Calculated properties

Compound, System, Theory, Remark, Surface stress f along the 5.08 Å cell axis (f > 0 for tension) [N/m], Surface stress perpendicular to the 5.08 Å cell edge (tensile positive) [N/m], Magnitude of the surface shear stress along the 5.08 Å cell edge [N/m]
a free-standing (010) film of 7 cation layers cut from polar orthorhombic (Pca21) ZrO2, "polar axis c, bare", r2SCAN+rVV10, not checked against measurements, 0.45, 3.53, 3.08